Relaxed structures from a DFT study of Mo(N(CH3)2)4 adsorbed on Si-terminated tetragonal MoSi2(112) precovered with 4.8 H per nm²

They can include metastable forms and reference structures, such as a clean host or a free molecule. Learned potentials proposed many of the starting structures, and made any amorphous part.

A slab (C8H32Mo33N4Si80), relaxed in rev-vdW-DF2 with the first 64 atoms held:
157
Lattice="12.8556 0 0 -0.0108 12.8556 0 0 0 30" pbc="T T F"
Si 0.033 0.033 6
Si 6.461 0.033 6
Si 3.244 3.247 6
Si 9.672 3.247 6
Si 0.028 6.461 6
Si 6.456 6.461 6
Si 3.239 9.675 6
Si 9.667 9.675 6
Si 4.03 0.817 6.673
Si 10.458 0.817 6.673
Si 0.814 4.031 6.673
Si 7.242 4.031 6.673
Si 4.025 7.245 6.673
Si 10.453 7.245 6.673
Si 0.808 10.459 6.673
Si 7.236 10.459 6.673
Mo 1.63 1.631 7.321
Mo 8.058 1.631 7.321
Mo 4.841 4.845 7.321
Mo 11.269 4.845 7.321
Mo 1.624 8.059 7.321
Mo 8.052 8.059 7.321
Mo 4.836 11.273 7.321
Mo 11.263 11.273 7.321
Si 5.657 2.445 7.968
Si 12.085 2.445 7.968
Si 2.44 5.659 7.968
Si 8.868 5.659 7.968
Si 5.652 8.873 7.968
Si 12.079 8.873 7.968
Si 2.435 12.087 7.968
Si 8.863 12.087 7.968
Si 0.015 0.015 8.641
Si 6.443 0.015 8.641
Si 3.226 3.229 8.641
Si 9.654 3.229 8.641
Si 0.01 6.443 8.641
Si 6.438 6.443 8.641
Si 3.221 9.657 8.641
Si 9.649 9.657 8.641
Mo 4.042 0.829 9.289
Mo 10.47 0.829 9.289
Mo 0.826 4.043 9.289
Mo 7.253 4.043 9.289
Mo 4.037 7.257 9.289
Mo 10.465 7.257 9.289
Mo 0.82 10.471 9.289
Mo 7.248 10.471 9.289
Si 1.642 1.643 9.937
Si 8.069 1.643 9.937
Si 4.853 4.857 9.937
Si 11.281 4.857 9.937
Si 1.636 8.071 9.937
Si 8.064 8.071 9.937
Si 4.847 11.285 9.937
Si 11.275 11.285 9.937
Si 5.639 2.427 10.609
Si 12.066 2.427 10.609
Si 2.422 5.641 10.609
Si 8.85 5.641 10.609
Si 5.633 8.855 10.609
Si 12.061 8.855 10.609
Si 2.417 12.069 10.609
Si 8.845 12.069 10.609
Mo 3.215 9.649 11.248
Mo 0.015 0.009 11.255
Mo 6.44 0.011 11.252
Mo 9.653 3.246 11.263
Mo 3.216 3.254 11.277
Mo 6.45 6.437 11.272
Mo 0.02 6.46 11.303
Mo 9.662 9.644 11.268
Si 4.023 0.813 11.862
Si 10.449 0.807 11.862
Si 0.827 4.006 11.854
Si 7.237 4.031 11.868
Si 4.018 7.244 11.87
Si 10.46 7.24 11.882
Si 0.803 10.467 11.868
Si 7.229 10.458 11.865
Si 8.054 1.616 12.725
Si 4.858 4.821 12.731
Si 11.254 4.85 12.704
Si 1.634 8.065 12.72
Si 8.029 8.065 12.727
Si 4.837 11.285 12.738
Si 11.258 11.287 12.708
Si 1.632 1.638 12.777
Mo 5.637 2.407 13.116
Mo 12.039 2.407 13.112
Mo 5.624 8.85 13.125
Mo 2.416 12.065 13.113
Mo 8.832 12.06 13.129
Mo 8.843 5.617 13.222
Mo 12.038 8.861 13.221
Mo 2.415 5.622 13.303
Si 0.046 0.022 13.844
Si 9.696 3.187 13.843
Si 3.252 9.678 13.81
Si 9.607 9.742 13.838
Si 6.457 0.054 13.853
Si 3.289 3.224 13.871
Si 6.471 6.424 13.853
Si 0.011 6.533 13.921
Si 0.428 4.177 14.371
Si 4.154 7.107 14.447
Si 10.501 0.672 14.478
Si 3.962 0.797 14.459
Si 7.348 3.777 14.467
Si 10.136 7.444 14.478
Si 0.887 10.38 14.464
Si 7.068 10.51 14.478
H 9.286 5.799 14.913
H 12.196 9.33 14.906
H 3.991 0.815 15.98
H 10.541 0.755 15.993
H 7.394 3.865 15.982
H 4.914 4.192 15.952
H 10.23 7.504 15.983
H 0.96 10.427 15.973
H 7.161 10.513 15.993
Mo 2.257 5.607 16.098
H 0.166 1.992 16.247
H 1.908 2.386 16.249
N 0.598 4.079 16.217
N 4.006 7.228 16.283
H 12.523 7.34 16.316
H 2.593 8.826 16.424
H 4.311 9.336 16.412
H 11.774 5.372 16.475
C 0.928 2.689 16.637
H 5.727 5.993 16.578
H 11.437 3.642 16.737
H 4.435 2.733 16.845
C 3.6 8.568 16.77
C 4.557 3.83 16.925
C 12.182 4.443 16.887
H 5.977 7.72 16.912
C 5.256 6.886 16.998
N 3.301 4.461 17.292
C 0.132 7.515 17.292
N 1.355 6.745 17.445
H 0.339 8.601 17.365
H 0.926 2.628 17.734
H 5.333 4.022 17.69
H 3.616 8.582 17.868
H 12.357 4.571 17.968
H 5.043 6.713 18.066
H 12.259 7.264 18.089
C 2.901 4.017 18.623
H 2.946 2.916 18.699
C 1.888 6.992 18.783
H 1.888 4.35 18.872
H 2.905 6.602 18.896
H 1.895 8.072 19.018
H 3.601 4.421 19.38
H 1.24 6.509 19.541
